crystal  case  functional  mean Gd-C bond length [Å]  shortest intermolecular H-H contact [Å]  shortest intermolecular C-H contact [Å]  shortest intermolecular C-C contact [Å]
solid Gd(C13H23)3 (C13H23 has SMILES C=C(C=C([CH2-])C(C)(C)C)C(C)(C)C)  molecular crystal, space group P-1, 2 formula units per primitive cell, hypothetical packing copied from the Nd analogue  rev-vdW-DF2  2.792  2.22  2.84  3.61